Calculated properties

Crystal  Theory  Minimum interfacial distance [angstrom]  Interface dipole barrier [eV]
Zn(0001) (P6$_{3}$/mmc)/Y$_{3}$GaO$_{6}$(110) (Cmc2$_{1}$) interface  r2SCAN+rVV10  2.09  1.48
TiGa$_{3}$(001) (I4/mmm)/Sm$_{2}$O$_{2}$S(01$\bar{1}$1) (P$\bar{3}$m1) interface  r2SCAN+rVV10  1.93  1.45
Cr$_{3}$C(001) (Pnma)/V$_{2}$O$_{5}$(001) (P2$_{1}$/m) interface  r2SCAN+rVV10  1.86  -2.64
Pd$_{3}$Te$_{2}$(010) (Cmcm)/Sb$_{2}$S$_{3}$(101) (Pnma) interface  r2SCAN+rVV10  2.45  -0.53
CuTe(001) (Pmmn)/InSe(0001) (P$\bar{6}$m2) interface  r2SCAN+rVV10  3.68  -0.15
Pd$_{2}$Si(11$\bar{2}$1) (P$\bar{6}$2m)/AlN(11$\bar{2}$0) (P6$_{3}$mc) interface  r2SCAN+rVV10  1.76  0.92
CuSe$_{2}$(001) (Pnnm)/Cu$_{2}$SnS$_{3}$(010) (Cc) interface  r2SCAN+rVV10  2.24  0.23
LaMg(100) (Pm$\bar{3}$m)/Sr$_{2}$NI(10$\bar{1}$1) (R$\bar{3}$m) interface  r2SCAN+rVV10  2.36  0.53
Co$_{2}$MnSi(110) (Fm$\bar{3}$m)/YScO$_{3}$(100) (Pnma) interface  r2SCAN+rVV10  1.90  1.21
NbN(100) (Fm$\bar{3}$m)/TeO$_{2}$(101) (P4$_{1}$2$_{1}$2) interface  r2SCAN+rVV10  1.78  -0.85
HfN(100) (Fm$\bar{3}$m)/LuNbO$_{4}$(010) (C2/c) interface  r2SCAN+rVV10  2.05  -2.07
Sr(0001) (P6$_{3}$/mmc)/La$_{2}$Pd$_{2}$O$_{5}$(110) (P4$_{2}$/m) interface  r2SCAN+rVV10  2.30  -0.39
Ir(111) (Fm$\bar{3}$m)/AlAs(111)A (F$\bar{4}$3m) interface  r2SCAN+rVV10  2.35  0.26
Fe$_{4}$N(111) (Pm$\bar{3}$m)/WS$_{2}$(0001) (P6$_{3}$/mmc) interface  r2SCAN+rVV10  2.31  0.17
ScB$_{2}$(10$\bar{1}$1) (P6/mmm)/Fe$_{2}$O$_{3}$(0001) (R$\bar{3}$c) interface  r2SCAN+rVV10  1.45  0.34
CuTe(001) (Pmmn)/TiO$_{2}$(112) (I4$_{1}$/amd) interface  r2SCAN+rVV10  3.25  -0.91